First-principles data

formula; space group; case; functional; remark; result
near-interface N–H complex (N on the Si site) in Si4O5N2/Si(001); -; distance from interface 1 into the Si: 2.1 Å; HSE06; "one site in one model; one charge is only metastable; the passivant doesn't stay bonded at the defect; includes a wider rearrangement of the stack; its depth differs with its charge; this method missed its lab check"; "(+2/0) charge transition level above the Si VBM -0.22 eV; (0/-2) charge transition level above the Si VBM 2.01 eV"
amorphous InGaO_x (In/Ga = 1/1); -; O atom (bonded to 2 In and 1 Ga at 1.79 to 2.17 Å), quenched structure 6, no defects; r²SCAN; "such values missed their lab check; a learned potential made the glass"; "NQCC C_Q for ¹⁷O 5.34 MHz; electric-field-gradient (EFG) asymmetry η 0.40"
lanthanum-doped tetragonal Hf0.5Zr0.5O2 (P42/nmc), 6.25% of cation sites, with O vacancies on 1.56% (compensating) plus 1.56% (uncompensated) of O sites; -; zero pressure, one Hf15Zr15La2O62 SQS; LDA; "the same calculation in r2SCAN+rVV10 missed its lab check; the tetragonal cell is distorted, and is tetragonal only on average"; total energy relative to the ferroelectric orthorhombic phase (Pca21) 0.7 meV per formula unit
amorphous SiO2 with 4.1 OH per nm²; -; band of the Si-O stretch of O bonded to Hf and Si (one mode per cell) at the reacting site after the step O-H* + O-Hf(OMe)3* → (O)2Hf(OMe)2* + MeOH (earlier: Hf(OMe)4 monomer binds at O-H and loses OMe as MeOH), 1.5 nm² cell; r2SCAN+rVV10; "not checked against measurements; one small patch, and a learned potential made the glass; the product may have lower forms"; integrated IR absorption intensity per cell, polarised along the surface normal 53 km/mol
AlN(0001) slab with F at three per four uppermost Al atoms, after 6.0 N per nm² were each swapped for 3 F; -; removal of one surface atom as AlF3(g), 1.00 nm² surface cell; RPBE//r2SCAN+rVV10; "not checked against measurements; a rebuilt layer, which a real surface needn't reach; an upper bound; the polar slab has an unscreened field"; lowest removal energy found among the sites, with any ligands supplied by the surface 1.02 eV
amorphous GaZnO_x (Ga/Zn = 5/1); -; "O atom (bonded to 2 Ga and 1 Zn; 3.86 Å from the defect) at an O vacancy with one H 3.9 Å away (charge +1; as H on metal; the missing O was bonded to 3 Ga; the metals nearest to the vacant site are Ga at 1.8 Å, Ga at 2.1 Å, Ga at 2.4 Å, Ga at 2.9 Å and Ga at 3.2 Å)"; r²SCAN; "not checked against measurements; a learned potential made the glass; without the cell's charged background, about 0.2 eV higher per unit of positive charge; with the core hole its sign may differ"; "ΔEB(O 1s, initial state) with respect to the pristine-film O average -0.16 eV; defect-induced initial-state shift in the O 1s binding energy of the same atom 0.10 eV"
hafnon (HfSiO4); -; substitutional P on the Si site adjacent to a Hf-site vacancy, charge 0, spin 1/2, about C1 symmetry, nucleus: Hf with 8 O at 1.97 to 2.36 Å, 2.36 Å from the atom with the most spin; HSE06; "this charge is never the stable one; the isotropic part lacks core polarization"; "¹⁷⁷Hf isotropic hyperfine parameter a_iso -11.9 MHz; dipolar ¹⁷⁷Hf hyperfine coupling constant T (A∥ = a_iso + 2T) -0.50 MHz"
an extra Br atom in amorphous Ti37Al27C36; -; in one cell, at the most stable site, with nearby atoms Al 2.51, Ti 2.62, Ti 2.66, Ti 2.74 Å away; r²SCAN; "a most stable site has a host atom moved to another place, and a lower one may have been missed; a learned potential made the glass"; "bromine vibrational wavenumber in the fixed host (lowest of three modes) 131 cm^-1; second-highest of the three vibrational frequencies of Br in the frozen host 159 cm^-1; ν_max of the three Br modes (host fixed) 184 cm^-1"
non-crystalline In–Ga–Zn oxide with [In]:[Ga]:[Zn] = 1:1:2; -; "Zn atom (bonded to 4 O; to 3 O without the defect; 3.61 Å from the defect) at an O vacancy with one H 3.7 Å away (charge -1; as H on metal; the missing O was bonded to 2 Ga and 1 Zn; the metals nearest to the vacant site are Zn at 1.4 Å, In at 1.9 Å, Zn at 2.3 Å, Ga at 3.0 Å and Zn at 3.3 Å)"; r²SCAN; "such values missed their lab check; a learned potential made the glass; metals trap two of the electrons, and in HSE06 such forms are almost never as stable as charge +1"; "nuclear quadrupole coupling constant C_Q of ⁶⁷Zn 28.4 MHz; electric-field-gradient (EFG) asymmetry η 0.18"
clean β-Si3N4 (0001) surface after reconstruction; -; one impact of a neutral 25 eV Ne atom, normal incidence, impact line 1.78 Å from a N atom 0.8 Å below the top and 0.46 Å from a Si atom 1.9 Å below the top, slab at 0 K; r2SCAN molecular dynamics; "not checked against measurements; one trajectory, not a mean"; "kinetic energy of the scattered Ne 5.62 eV; ratio of outgoing to incoming kinetic energy for scattered neon 22.5 %; polar emission angle of reflected neon, measured from the target normal 26 °; deflection angle of the reflected Ne from its incoming direction 154 °"
CH on Si-terminated tetragonal WSi2(112) with 4.8 preadsorbed F atoms per nm²; -; surface cell area 1.24 nm²; rev-vdW-DF2; "this method missed its lab check on clean surfaces; the surface itself rearranges"; ΔΔE_ads vs. clean surface (positive = weaker binding) 0.06 eV
monoclinic ZrO2; -; substitutional Pd on the Zr site, charge +2, spin 1, about C1 symmetry, nucleus: O with 3 Zr at 2.03 to 2.22 Å, 2.72 Å from the atom with the most spin; HSE06; a lower, rearranged state exists; p-orbital spin population in the atom's PAW sphere 0.053 electrons
Al vacancy near the interface of Si3N4 on the polar faces of Al0.25Ga0.75N; -; site 3.2 Å inside Al0.25Ga0.75N from interface 1, where the metal face (0001) of Al0.25Ga0.75N meets Si3N4, with 4 N nearest neighbours; TASK; "one site in one model; the defect moves or rebonds away from this site; the same calculation in HSE06 missed its lab check"; "E(0/-1) − EV, with EV of Al0.25Ga0.75N 0.94 eV; E(-1/-2) − EV, with EV of Al0.25Ga0.75N 1.30 eV"
hexagonal Ti; P63/mmc, No. 194; Ar interstitial, argon pressure of 1 bar, provided no compound is formed; RPBE on rescaled r2SCAN geometries; not checked against measurements; "log₁₀ solubility of Ar (Ar/host atomic ratio) at 100 °C -96.8; log₁₀ solubility of Ar (Ar/host atomic ratio) at 400 °C -56.8; log₁₀ solubility of Ar (Ar/host atomic ratio) at 800 °C -38.2"
B diffusion along the Σ7 (321)[-111] symmetric tilt grain boundary in bcc Mo; -; -; r²SCAN; this method missed its lab check; "energy of substitutional B above the most favourable B configuration there 1.13 eV; ΔE(B_i) relative to the most stable B state there 0.00 eV"
the first transition state in the aqueous cleavage of the B-N bond of B(NH2)2-NHB(NH2)2 (a cluster model of boron nitride) by HF; -; "3 further explicit waters, etchant at 1 mol/L, associative path; at this point: B-F forms"; B3LYP-D4/C-PCM; -; "B-N bond distance (bond to the leaving group) 1.440 Å; imaginary frequency magnitude 218 cm^-1; d(B–F) of the forming bond 2.030 Å; bond angle between the attacking and departing groups 102 °"